{"formula": "extra Fe atom in FSG dielectric (SiOF) (7% F)", "case": "charge 0, mean over cells' lowest sites", "xc": "r2SCAN", "remark": "not checked against measurements; the glass is a bond-switching model", "solution energy with respect to elemental bulk Fe [eV]": 3.51, "solution energy relative to a free Fe atom [eV]": -1.12}
{"formula": "BN", "sg": "No. 216", "case": "PKA on the N sublattice, bonded to 4 B, 184-atom cell at 0 K, kicked about 3° off [100], 52° from pointing at a bonded neighbour, on a line that passes 0.2 Å from the N atom 3.6 Å ahead", "xc": "r2SCAN molecular dynamics", "remark": "not checked against measurements", "minimum recoil energy to leave any persistent lattice defect [eV]": 28.4, "minimum recoil energy to create a vacancy–interstitial pair of either the recoiling atom or another atom [eV]": 28.4}
{"formula": "second transition state in the aqueous cleavage of the Si-Si bond of Si(OH)3-Si(OH)3 (a cluster model of silicon) by HF2⁻", "case": "3 further explicit waters, etchant at 1 mol/L, associative path; at this point: Si-Si breaks", "xc": "ωB97M-V/SMD//B3LYP-D4", "Wiberg index of the scissile Si–Si bond to the leaving group": 0.28, "IAO charge on the central Si atom [e]": 1.85, "q_IAO(leaving Si) [e]": 0.97}
{"formula": "amorphous In-Zn-O with In:Zn = 1:5", "case": "Zn atom (bonded to 4 O; 3.12 Å from the defect) at an O vacancy (charge +2; the missing O was bonded to 1 In and 2 Zn; nearest metals In at 2.1 Å, Zn at 2.3 Å, Zn at 2.4 Å, Zn at 3.1 Å and Zn at 3.1 Å)", "xc": "r2SCAN", "remark": "not checked against measurements; a learned potential made the glass; without the cell's charged background, about 0.2 eV higher per unit of positive charge; with the core hole its sign may differ", "Zn 1s binding energy shift in the initial-state approximation, relative to the Zn mean in the pristine film [eV]": -0.22, "Zn 1s BE shift (initial state only, same atom, defective minus pristine) [eV]": -0.01}
{"formula": "layer of adsorbed 2,4-pentanedionate on the Al-terminated (100) facet of NiAl", "case": "1.49 nm² cell, acac: acetylacetonate", "xc": "rev-vdW-DF2", "remark": "not checked against measurements; at best metastable in rev-vdW-DF2; a forced packing, past saturation", "mean energy of formation per adspecies at a surface density of 4.7 nm⁻², relative to CH4(g), H2O(g) and H2(g) [eV]": 3.61}
{"formula": "(Zn + W)-doped rutile TiO2 (16-f.u. cell, Ti sites substituted with 1 Zn and 1 W)", "case": "lowest arrangement found, stress-free, space group Fmm2, the ideal rutile cell's axes a ≤ b, single domain at 0 K and fixed strain", "xc": "LDA", "remark": "the same calculation in r2SCAN+rVV10 missed its lab check; functionals disagree over twofold along one direction; undoped rutile TiO2 comes out much too soft", "smallest principal value of the zero-frequency dielectric tensor": 178, "intermediate principal component of the diagonalized static dielectric tensor": 215, "largest principal zero-frequency dielectric constant": 262}
{"formula": "a free-standing (101) film of 6 cation layers cut from anatase (I41/amd) TiO2", "case": "2×1 cell, bare, doped with 1 Zn for Ti and 1 O vacancy per 39 Å² cell, dopants in the outermost cation layer", "xc": "r2SCAN+rVV10", "remark": "not checked against measurements", "average effective coordination number of Zn": 3.9, "mean Zn bond distance [Å]": 1.967, "mean net atomic charge of Zn from Bader analysis [e]": 1.34, "minimum distance between Zn and the oxygen vacancy [Å]": 2.04, "average bond vector change in regions remote from the dopants [Å]": 0.01}
{"formula": "Ni_5 adsorbed on the (2×1) O/W(110) surface with 0.50 ML O in triply coordinated sites", "case": "lowest heaped or upright form", "xc": "r2SCAN+rVV10", "shortest Ni-Ni internuclear distance in the cluster [Å]": 2.24, "shortest interatomic distance to O in the surface [Å]": 1.90, "qB(cluster) [e]": 0.08, "Hirshfeld net spin population N↑ − N↓ of the cluster [μB]": 3.1, "adhesion energy relative to the free cluster frozen in its supported geometry (positive = bound) [eV]": 10.10}
{"formula": "amorphous Hf2Si2O5N2", "case": "reaction Si-N + HBr → Si-Br + H-N of one molecule with one Si-N bond, at one 1.78 Å bond picked for a low transition state, with the attacked Si bonded to 2 O and 2 N, and the leaving N to 1 Si and 3 Hf at angles of 98°, 112° and 136° to the bond, at the transition state", "xc": "r2SCAN+rVV10", "remark": "a learned potential made the glass; other bonds change too; the highest of 2 saddles; a higher saddle may lie on the way", "Si(attacked)–N(leaving) distance [Å]": 1.92, "distance between the attacked Si and the Br of the molecule [Å]": 2.76, "internuclear distance r from the transferred H to the Br of the attacking molecule [Å]": 2.27, "distance between the leaving N and the transferred H [Å]": 1.05}
{"formula": "bilayer of α-In2Se3-type Ga2Te3 (fourfold side down) in AbBcA CbBaC stacking", "case": "sites lettered from the bottom, anions in capitals", "xc": "rev-vdW-DF2", "remark": "not checked against measurements; rough, as the gap is nearly or fully closed; a layer's own planes slip at some shifts, so it may keep its form only by symmetry", "VBM energy with the top-side vacuum level set to zero [eV]": -5.270, "E_CBM w.r.t. the vacuum above the top surface [eV]": -5.316}
{"formula": "amorphous In-Ga-O with In:Ga = 1:5", "case": "O atom (bonded to 1 In and 2 Ga; 2.26 Å from the defect) at an O vacancy (charge 0; the missing O was bonded to 3 Ga; nearest metals Ga at 1.4 Å, Ga at 1.8 Å, Ga at 2.2 Å, Ga at 3.4 Å and Ga at 3.4 Å)", "xc": "r2SCAN", "remark": "not checked against measurements; a learned potential made the glass; with the core hole its sign may differ", "O 1s binding energy shift in the initial-state approximation, relative to the O mean in the pristine film [eV]": 0.21, "O 1s BE shift (initial state only, same atom, defective minus pristine) [eV]": 0.48}
{"formula": "gaseous GaMe2(tBu)", "case": "name: (tert-butyl)dimethylgallium", "xc": "CCSD(T)//ωB97X-D3(BJ)", "remark": "not checked against measurements; the ion is at best metastable", "adiabatic electron affinity [eV]": 0.09, "vertical detachment energy (VDE) of the anion [eV]": 0.82}
{"formula": "amorphous In-Ga-Zn oxide (In:Ga:Zn = 5:1:3)", "case": "Zn atom (bonded to 3 O; to 4 O without the defect; 1.47 Å from the defect) at an O vacancy (charge 0; the missing O was bonded to 2 In and 2 Zn; nearest metals Zn at 1.5 Å, In at 1.9 Å, In at 2.0 Å, Zn at 2.9 Å and Zn at 3.5 Å)", "xc": "r2SCAN", "remark": "such values missed their lab check; a learned potential made the glass; the structure isn't a minimum in HSE06", "nuclear quadrupole coupling constant C_Q of ⁶⁷Zn [MHz]": -13.9, "quadrupolar asymmetry parameter ηQ": 0.35}
{"formula": "transfer of one hydrogen atom from CH3CH2I* to the surface, leaving CH2CH2I*, on Ir(111) initially covered with 1.9 Cp rings/nm²", "case": "1.61 nm² cell", "xc": "optB88-vdW//rev-vdW-DF2", "remark": "the same calculation in rev-vdW-DF2 missed its lab check on clean surfaces' barriers; the layer has a lower arrangement that the search missed; the clean surface's cell may differ in width; further bonds break past the saddle", "transition-state destabilisation relative to the clean surface, both energies referenced to the gas (positive = less stable) [eV]": 0.25}
{"formula": "tetragonal SrTiO3(001) with TiO2 termination, initially bare, after uptake of 5.0 HBr/nm²", "case": "removal of one surface atom as TiBr4(g), 1.21 nm² cell", "xc": "r2SCAN+rVV10", "remark": "not checked against measurements; a rebuilt layer, which a real surface needn't reach; an upper bound", "ΔE_rem (minimum over sites found, any ligands supplied by the surface) [eV]": 5.70}
{"formula": "α-Al2O3", "case": "C-on-O substitution neighboring a C-on-O substitution, charge 0, spin 1, about C1 symmetry, nucleus: Al with 5 O at 1.86 to 2.02 Å and 1 C at 2.05 Å, 2.95 Å from the atom with the most spin", "xc": "r2SCAN on HSE06 geometries", "remark": "the isotropic part lacks core polarization", "isotropic component of the aluminum-27 hyperfine interaction [MHz]": 93.8, "²⁷Al dipolar hyperfine coupling b (A∥ = a_iso + 2b) [MHz]": 6.33}
{"formula": "hexagonal La2O3", "sg": "P-3m1", "case": "Si on La's site next to a vacancy of La, charge -1, spin 1/2, about C1 symmetry, nucleus: La with 7 O at 2.36 to 2.88 Å, 4.56 Å from the atom with the most spin", "xc": "PBEsol on HSE06 geometries", "remark": "this charge is never the stable one; the isotropic part lacks core polarization", "isotropic part of the ¹³⁹La hyperfine tensor [MHz]": 19.0, "¹³⁹La dipolar hyperfine term A_dip (A∥ = A_iso + 2A_dip) [MHz]": 9.35}
{"formula": "bilayer of WSiGeN4 (N-Si-N-W-N-Ge-N from the bottom) on MoSi2N4 in AbBcBbA BcCaCcB stacking", "case": "sites lettered from the bottom, anions in capitals, strained to a common lattice", "xc": "r2SCAN+rVV10", "remark": "not checked against measurements", "absolute Γ-point VBM position (referenced to the vacuum above) [eV]": -5.680, "VBM weight on layer 1 from the bottom [%]": 13, "VBM weight on layer 2 from the bottom [%]": 87, "E_CBM at K w.r.t. the vacuum above the top surface [eV]": -4.091, "share of the CBM partial charge density in layer 1 from the bottom [%]": 100, "share of the CBM partial charge density in layer 2 from the bottom [%]": 0.00}
{"formula": "iridium silicide IrSi", "sg": "No. 62", "case": "Rh-on-Ir substitution", "xc": "r2SCAN", "Bader charge on Rh [e]": -0.76, "magnetic moment on the Rh atom [μB]": 0, "relaxation volume ΔV_rel [Å3]": -0.7, "d_min(Rh-Si) [Å]": 2.40, "d_min(Rh-Ir) [Å]": 2.82}
{"formula": "baddeleyite-type HfO2", "case": "Ti-on-Hf substitution neighboring a Lu-on-Hf substitution, charge +1, spin 1, about C1 symmetry, nucleus: Lu with 7 O at 2.14 to 2.30 Å, part of the defect, 3.88 Å from the atom with the most spin", "xc": "DD-PBE0 on HSE06 geometries", "net unpaired spin inside the atomic Voronoi polyhedron [electrons]": -0.004}
{"formula": "amorphous mixed oxide of indium, gallium and zinc in the atomic proportions 2:1:3", "case": "Ga atom (with a share of the trapped electrons; neighbours O at 1.86, 1.88 and 1.94 Å; nearest metal Zn at 2.53 Å; 1.56 Å from the defect) at an O vacancy (charge 0; the missing O was bonded to 1 Ga and 3 Zn; nearest metals Ga at 1.6 Å, Zn at 1.7 Å, Zn at 1.9 Å, Zn at 2.4 Å and Zn at 3.4 Å)", "xc": "r2SCAN", "remark": "such values missed their lab check; a learned potential made the glass", "⁷¹Ga quadrupolar coupling constant C_Q [MHz]": 14.7, "quadrupolar asymmetry parameter ηQ": 0.14}
{"formula": "amorphous mixed oxide of indium, gallium and zinc in the atomic proportions 3:1:1", "case": "In atom (bonded to 6 O at 2.05 to 2.46 Å), defect-free, quenched sample 5", "xc": "r2SCAN", "remark": "such values missed their lab check, which had only other elements; a learned potential made the glass", "indium-115 quadrupolar coupling C_Q [MHz]": -342, "quadrupolar asymmetry parameter ηQ": 0.68}
{"formula": "H2 on the CH3-modified Al3Ta(110) slab (aluminum termination, initial CH3 surface density 8.6 per nm²)", "case": "1.4 nm² cell", "xc": "RPBE//rev-vdW-DF2", "remark": "the same calculation in rev-vdW-DF2 missed its lab check on clean surfaces; the layer has a lower arrangement that the search missed", "surface binding energy of the adsorbate, Eb (negative if bound) [eV]": 0.01, "change in E_ads with respect to the pristine surface (positive = less strongly bound) [eV]": 0.00}
{"formula": "V_O in a-In-Ga-Zn-O (In:Ga:Zn = 3:2:1)", "case": "174-atom sample no. 6", "xc": "r2SCAN", "remark": "a learned potential made the glass; not checked against measurements; corrected for the glass's own relaxation", "long-range Em from the lowest-energy site in the +2 charge state [eV]": 1.47}